- shorted ferroelectric capacitor with P4mm PbTiO$_3$(001) meeting the terminal Co plane of CoAl(001) at both interfaces, 17 cation layers, PbO-terminated, CsCl-type CoAl strained to match the film, abrupt interfaces, single domain, layers numbered from the interface the polarization points away from: r2SCAN+rVV10 (remark: not checked against measurements) mean Bader charge per cation in cation plane 13 1.43 e, mean Bader charge per cation in cation plane 14 2.29 e, mean Bader charge per cation in cation plane 15 1.42 e, mean Bader charge per cation in cation plane 16 2.25 e, mean Bader charge per cation in cation plane 17 0.97 e
- shorted ferroelectric capacitor with P4mm PbTiO$_3$(001) meeting the terminal Rh plane of RhAl(001) at both interfaces, 16 cation planes thick, ending in TiO2 below and PbO above, CsCl-type RhAl strained to fit the film, abrupt single-domain model, polarized toward the top interface, planes counted from the interface that the polarization points away from: r2SCAN+rVV10 (remark: not checked against measurements; the electrode is strained by up to 7.8%) mean Bader charge per cation in cation plane 13 2.29 e, mean Bader charge per cation in cation plane 14 1.43 e, mean Bader charge per cation in cation plane 15 2.29 e, mean Bader charge per cation in cation plane 16 1.06 e
- short-circuited thin-film capacitor of (001)-oriented P4mm BaTiO$_3$ contacted by the RuO$_2$ planes of two SrRuO$_3$(001) electrodes, t$_{FE}$ = 17 cation layers, BaO-terminated, film strain ε$_{xx}$ = ε$_{yy}$ = -3%, cubic perovskite SrRuO$_3$ strained to the FE lattice, sharp interfaces, single domain, layer index starting at the interface at the tail of P: r2SCAN+rVV10 (remark: not checked against measurements) mean Bader charge per cation in cation plane 13 1.56 e, mean Bader charge per cation in cation plane 14 2.28 e, mean Bader charge per cation in cation plane 15 1.56 e, mean Bader charge per cation in cation plane 16 2.27 e, mean Bader charge per cation in cation plane 17 1.55 e
- ferroelectric t-PbTiO$_3$(001) (P4mm) between (001)-oriented platinum plates with no voltage across them, 17 cation planes thick, ending in TiO2, fcc Pt strained to fit the film, abrupt single-domain model, with Zr in place of all the outermost cations at its top interface, polarized toward the top interface, planes counted from the interface that the polarization points away from: r2SCAN+rVV10 (remark: not checked against measurements) mean Bader charge per cation in cation plane 13 2.28 e, mean Bader charge per cation in cation plane 14 1.42 e, mean Bader charge per cation in cation plane 15 2.27 e, mean Bader charge per cation in cation plane 16 1.45 e, mean Bader charge per cation in cation plane 17 2.50 e
- a shorted capacitor of tetragonal (P4mm) PbTiO3 (001) between TiN(001) electrodes, 17 cation planes thick, ending in TiO2, rock-salt TiN strained to fit the film, abrupt single-domain model, planes counted from the interface that the polarization points away from: r2SCAN+rVV10 (remark: not checked against measurements; the electrode is strained by up to 8.1%) mean Bader charge per cation in cation plane 13 2.27 e, mean Bader charge per cation in cation plane 14 1.43 e, mean Bader charge per cation in cation plane 15 2.26 e, mean Bader charge per cation in cation plane 16 1.44 e, mean Bader charge per cation in cation plane 17 1.99 e
- short-circuited thin-film capacitor of (001)-oriented P4mm PbTiO$_3$ contacted by the SrO planes of two SrRuO$_3$(001) electrodes, 17 cation planes thick, ending in TiO2, cubic perovskite SrRuO3 strained to fit the film, abrupt single-domain model, with Sn in place of all the outermost cations at its top interface, polarized toward the top interface, planes counted from the interface that the polarization points away from: r2SCAN+rVV10 (remark: not checked against measurements) mean Bader charge per cation in cation plane 13 2.32 e, mean Bader charge per cation in cation plane 14 1.44 e, mean Bader charge per cation in cation plane 15 2.32 e, mean Bader charge per cation in cation plane 16 1.43 e, mean Bader charge per cation in cation plane 17 2.62 e
- ferroelectric t-BaTiO$_3$(001) (P4mm) between (001)-oriented palladium plates with no voltage across them, 16 cation planes thick, ending in TiO2 below and BaO above, fcc Pd strained to fit the film, abrupt single-domain model, polarized toward the top interface, reached by spontaneous reversal from the opposite polarity, planes counted from the interface that the polarization points away from: r2SCAN+rVV10 (remark: not checked against measurements) mean Bader charge per cation in cation plane 13 2.28 e, mean Bader charge per cation in cation plane 14 1.57 e, mean Bader charge per cation in cation plane 15 2.27 e, mean Bader charge per cation in cation plane 16 1.51 e
- short-circuited thin-film capacitor of (001)-oriented P4mm KNbO$_3$ contacted by the MoO$_2$ planes of two SrMoO$_3$(001) electrodes, 17 cation planes thick, ending in KO, cubic perovskite SrMoO3 strained to fit the film, abrupt single-domain model, planes counted from the interface that the polarization points away from: r2SCAN+rVV10 (remark: not checked against measurements) mean Bader charge per cation in cation plane 13 0.83 e, mean Bader charge per cation in cation plane 14 2.84 e, mean Bader charge per cation in cation plane 15 0.83 e, mean Bader charge per cation in cation plane 16 2.81 e, mean Bader charge per cation in cation plane 17 0.83 e
- a shorted capacitor of tetragonal (P4mm) KNbO3 (001) between NbO2-ended SrNbO3(001) electrodes, 17 cation planes thick, ending in KO, cubic perovskite SrNbO3 strained to fit the film, abrupt single-domain model, polarity named as it started, planes counted from the interface that the polarization points away from: r2SCAN+rVV10 (remark: not checked against measurements; the film lost most of its polarization as it relaxed) mean Bader charge per cation in cation plane 13 0.83 e, mean Bader charge per cation in cation plane 14 2.82 e, mean Bader charge per cation in cation plane 15 0.83 e, mean Bader charge per cation in cation plane 16 2.80 e, mean Bader charge per cation in cation plane 17 0.83 e